{"formula": "calcium hafnium nitride (Ca4HfN4)", "sg": "P-1", "xc": "r2SCAN meta-GGA", "volume [Å³ per atom]": 16.8}
{"formula": "sodium aluminum telluride (NaAlTe3)", "sg": "Pnma", "case": "temperature: 300", "xc": "r2SCAN+rVV10", "lattice thermal conductivity in its best direction at 300 K by the Boltzmann equation in r2SCAN [W/(m K)]": 1.59, "mean lattice thermal conductivity with one isotope of each element at 300 K by the Boltzmann equation in r2SCAN [W/(m K)]": 1.18, "share of the heat-carrying phonons' scattering that is by four-phonon collisions at 300 K by the Boltzmann equation in r2SCAN [%]": 20.0, "free path beyond which half of the heat is carried at 300 K by the Boltzmann equation in r2SCAN [nm]": 18.6, "lattice thermal conductivity along a at 300 K by the Boltzmann equation in r2SCAN [W/(m K)]": 1.22, "lattice thermal conductivity along b at 300 K by the Boltzmann equation in r2SCAN [W/(m K)]": 1.59}
{"formula": "Sr3LaP3", "sg": "R3c", "xc": "r2SCAN+rVV10", "formation energy [eV per atom]": -1.46}
{"formula": "potassium calcium copper antimonide (KCaCu2Sb2)", "sg": "P-3m1", "xc": "r2SCAN+rVV10", "shear modulus [GPa]": 25, "Young's modulus [GPa]": 63}
{"formula": "Sr-Au-Bi compound Sr2AuBi", "sg": "Fm-3m", "xc": "r2SCAN+rVV10", "density [g/cm³]": 7.78, "energy above competing phases [meV/atom]": 37, "cohesive energy [eV/atom]": 3.51}
{"formula": "niobium vanadium oxide (NbV3O8)", "sg": "Cm", "xc": "Boltzmann equation in r2SCAN+U", "share of the lattice thermal conductivity that is tunnelling between modes at 300 K by the Boltzmann equation in r2SCAN+U [%]": 6.27, "mean width of the phonons, as a share of their frequency, in r2SCAN+U at 300 K [%]": 2.1}
{"formula": "yttrium copper telluride (YCu3Te3)", "sg": "R-3", "xc": "r2SCAN with the gap of HSE06, with independent particles", "highest principal refractive index at 1310 nm": 3.50}
{"formula": "Ni2O3", "sg": "R-3c", "xc": "r2SCAN+U", "formation energy [eV per atom]": -0.94, "experiment": "Ni2O3 (phase not stated): formation enthalpy -489.5 kJ/mol, or -1.015 eV/atom"}